First-principles data

## rhombohedral bismuth (space group R-3m, no. 166)
BEEF-vdW results
remark: doubtful: the k-mesh, or the interpolation on it, may be too coarse
electronic density of states near the Fermi level (within about 0.2 eV): 0.108 states/eV per atom

## Nb5Ni2 (space group I4/mmm), at 8 GPa
HSE results
electronic density of states near the Fermi level (within about 0.2 eV): 0.756 states/eV per atom

## Ta3NbRu4 (space group I4/mmm, no. 139)
LDA results
electronic density of states near the Fermi level (within about 0.2 eV): 0.833 states/eV per atom

## Zr3SSe3Te2 (space group P3m1, no. 156), (0001)-plane biaxial strain: +1.2%
SCAN results
electronic density of states near the Fermi level (within about 0.2 eV): 0.159 states/eV per atom

## Li3SbSe4 (space group I4/mmm, no. 139)
mBEEF results
electronic density of states near the Fermi level (within about 0.2 eV): 0.587 states/eV per atom

## Zr3ReAl3Si2 (space group P-62m, no. 189)
PBEsol+SOC results
electronic density of states near the Fermi level (within about 0.2 eV): 0.555 states/eV per atom

## PbCd4S3Te2 (space group I4/mmm, no. 139)
r²SCAN results
electronic density of states near the Fermi level (within about 0.2 eV): 0.124 states/eV per atom

## LuNi4Ga2Al (space group R-3m, no. 166)
GGA-PBEsol results
electronic density of states near the Fermi level (within about 0.2 eV): 0.495 states/eV per atom

## Pd4Ag3Al (space group I4/mmm, no. 139), constrained to the Pd4Zn3Al lattice
BLYP results
electronic density of states near the Fermi level (within about 0.2 eV): 0.233 states/eV per atom

## Cr3Pt4 (space group I4/mmm, no. 139)
LAK results
electronic density of states near the Fermi level (within about 0.2 eV): 1.028 states/eV per atom

## In2B2NAs3 (space group Amm2, no. 38)
AM05 results
remark: doubtful
electronic density of states near the Fermi level (within about 0.2 eV): 0.389 states/eV per atom

## Dy3Ag3Si2Ge (space group P-62m, no. 189)
GGA-PBEsol results
electronic density of states near the Fermi level (within about 0.2 eV): 2.661 states/eV per atom
spin polarisation near the Fermi level: -89.18 %
maximum local spin moment: 4.743 μ_B

## TiTaCo4Ag2 (space group P-4m2, no. 115)
TM results
electronic density of states near the Fermi level (within about 0.2 eV): 0.466 states/eV per atom
spin polarisation near the Fermi level: -80.29 %
maximum local spin moment: 0.456 μ_B

## ZnAuAlTe4 (space group I-4, no. 82)
AM05 results
electronic density of states near the Fermi level (within about 0.2 eV): 0.788 states/eV per atom

## Fe3GaSn2 (space group P6/mmm, no. 191)
WC results
remark: not the ground state
electronic density of states near the Fermi level (within about 0.2 eV): 0.513 states/eV per atom
spin polarisation near the Fermi level: -45.94 %
maximum local spin moment: 1.767 μ_B
orbital moment m_orb of the most strongly magnetic element: 0.083 μ_B

## MoMn2Al5 (space group I4/mmm, no. 139)
SCAN+rVV10 results
electronic density of states near the Fermi level (within about 0.2 eV): 0.426 states/eV per atom
spin polarisation near the Fermi level: 15.58 %
maximum local spin moment: 2.782 μ_B

## In3AlP4 (space group R-3m, no. 166), -1.5% strain applied along the [0001] axis
GGA-PBEsol results
electronic density of states near the Fermi level (within about 0.2 eV): 0.463 states/eV per atom
E_strain: 1.228 meV per atom
stress along the uniaxial loading direction (positive for tension): -1.241 GPa

## Rh2CoNiAl4 (space group R-3m)
GGA-PBEsol results
electronic density of states near the Fermi level (within about 0.2 eV): 0.672 states/eV per atom

## Pt6AgAu (space group P4/mmm, no. 123), biaxially strained by +3% in the (001) plane, cell otherwise fixed
WC results
electronic density of states near the Fermi level (within about 0.2 eV): 1.012 states/eV per atom

## La4Ag2PbGa (space group R-3m, no. 166)
r²SCAN results
electronic density of states near the Fermi level (within about 0.2 eV): 0.991 states/eV per atom

## PdNiSn2 (space group P4mm, no. 99)
HSE results
electronic density of states near the Fermi level (within about 0.2 eV): 0.245 states/eV per atom
mean carrier speed at the Fermi energy: 8.992 10⁵ m/s

## Ni2AgAl4 (space group R3m, no. 160), constrained to the Ni2CuAl4 lattice
HSE results
electronic density of states near the Fermi level (within about 0.2 eV): 0.313 states/eV per atom

## HoFe3Zn2 (space group P6/mmm, no. 191)
PBEsol+SOC results
electronic density of states near the Fermi level (within about 0.2 eV): 1.479 states/eV per atom
maximum local spin moment: 3.379 μ_B
magnitude of the largest atomic orbital magnetic moment: 4.001 μ_B

## Mn5Fe (space group Amm2)
r²SCAN results
remark: doubtful: the average over energy may be far from the value at the Fermi level itself, and can even change the other way
electronic density of states near the Fermi level (within about 0.2 eV): 1.194 states/eV per atom